DFT results

When the reaction SiCl2(g) + H* → SiHCl2* (insertion in a surface bond) at a surface Si atom on H-covered Si(111) (A = 1.15 nm² per surface cell) is calculated with transition-state theory on rev-vdW-DF2//r2SCAN+rVV10 (remark: not checked against measurements), the log10 of the rate of crossing the barrier in s⁻¹ (from the gas at 1 Torr, per free site, 400 °C) is -0.1, the log10 of the rate of crossing the barrier in s⁻¹ (from the gas at 1 Torr, per free site, 600 °C) is 0.3, the log10 of the rate of crossing the barrier in s⁻¹ (from the gas at 1 Torr, per free site, 800 °C) is 0.6, the log10 of the rate of crossing the barrier in s⁻¹ (from the gas at 1 Torr, per free site, 1000 °C) is 0.8, the log10 of the rate constant of crossing the barrier in s⁻¹ (from the adsorbed state, 400 °C) is 8.2 and the log10 of the rate constant of crossing the barrier in s⁻¹ (from the adsorbed state, 600 °C) is 9.0.